Simulation summary

We ran HSE06 on r2SCAN geometries on a Ga atom (bonded to 4 O; 3.30 Å from the defect) at an O vacancy holding two H (charge 0; as two H on metals; the missing O was bonded to 1 In, 1 Ga and 1 Zn; nearest metals Zn at 2.6 Å, In at 2.6 Å, Ga at 2.7 Å, Zn at 2.9 Å and Zn at 3.2 Å) in low-density amorphous InGaZnO4 (5.53 g/cm³) (remark: such values missed their lab check; a learned potential made the glass; the sign means little, as η is near 1) and found that its ⁷¹Ga C_Q is 16.0 MHz.